Simulation summary

## MgCdTe2 (space group P-4m2)
r²SCAN results
hole effective mass (harmonic mean over directions): 0.338 m_0
energy of mixing ΔE_mix (reference states: CdTe and MgTe, both in space group F-43m): 1.838 meV per atom